a-Al2O3 with an OH site density of 7.2 sites/nm², H2 adsorbed on a full inhibitor layer of bis(dimethylamino)dimethylsilane (bound by SiMe2(NMe2)2 + H* → SiC4H12N* + C2H7N; 1.8 per nm²), 1.11 nm² cell; r2SCAN+rVV10 (remark: one patch of a glass that a learned potential made; the slab has a lower form); nearest-neighbor distance from the molecule's H to surface Al 2.83 angstrom; net charge of the adsorbed molecule by Bader charge analysis -0.01 e